Calculations on rhombohedral MnBi2P2I2 (space group R-3m) ((0001) plane strained biaxially by -1%) with LDA (remark: doubtful) yield a density of states within about 0.2 eV of the Fermi energy of 0.368 states/eV per atom and a spin polarisation near the Fermi level of -12.51 %.

Calculations on monoclinic CoNi3Ge4 (space group Pm) ((001) plane strained biaxially by -1.2%) with GGA-PBEsol yield a density of states within about 0.2 eV of the Fermi energy of 0.326 states/eV per atom, an elastic strain energy of 2.914 meV per atom and a mean in-plane stress σ∥ (positive = tensile) of -2.988 GPa.

Calculations on cubic SrNbO3 (space group Pm-3m) (under 10 GPa) with r²SCAN yield a density of states within about 0.2 eV of the Fermi energy of 0.219 states/eV per atom.

With SCAN, we obtain for hexagonal LaZn2 (space group P6/mmm) a density of states within about 0.2 eV of the Fermi energy of 0.775 states/eV per atom and a mean Fermi velocity ⟨vF⟩ of 4.251 10⁵ m/s.

With GGA-PBEsol, we obtain for MnFe3 (space group P4/mmm) a density of states within about 0.2 eV of the Fermi energy of 1.039 states/eV per atom, a mean Fermi velocity ⟨vF⟩ of 2.519 10⁵ m/s, a spin polarisation near the Fermi level of 40.06 % and a maximum local spin moment of 2.260 Bohr magnetons.

With GGA-PBE, we obtain for rutile RuO2 ((001) plane strained biaxially by -1.2%) a density of states within about 0.2 eV of the Fermi energy of 0.535 states/eV per atom.

Calculations on Pd2IrPtGe4 (space group Pm) with SCAN yield a density of states within about 0.2 eV of the Fermi energy of 0.279 states/eV per atom.

Calculations on trigonal Fe2PtNi (space group P3m1) (with the lattice vectors of Ru2PtNi) with PW91 yield a density of states within about 0.2 eV of the Fermi energy of 1.143 states/eV per atom, a mean Fermi velocity ⟨vF⟩ of 2.647 10⁵ m/s, a spin polarisation near the Fermi level of -66.87 % and a maximum local spin moment of 2.840 Bohr magnetons.

Calculations on cubic Mg2AuAg (space group Fm-3m) ((111) plane strained biaxially by +3%) with r2SCAN+rVV10 yield a density of states within about 0.2 eV of the Fermi energy of 0.254 states/eV per atom and a mean Fermi velocity ⟨vF⟩ of 13.26 10⁵ m/s.

Calculations on hexagonal MoNbSe4 (space group P-6m2) (under 6 GPa) with PBE+rVV10L yield a density of states within about 0.2 eV of the Fermi energy of 0.432 states/eV per atom.

With r²SCAN, we obtain for tetragonal BiO2 (space group P4_2/mnm) (under 2 GPa) a density of states within about 0.2 eV of the Fermi energy of 0.353 states/eV per atom.

With GGA-PBEsol, we obtain for hexagonal Co2PAs (space group P-6m2) a density of states within about 0.2 eV of the Fermi energy of 0.587 states/eV per atom and a mean Fermi velocity ⟨vF⟩ of 4.877 10⁵ m/s.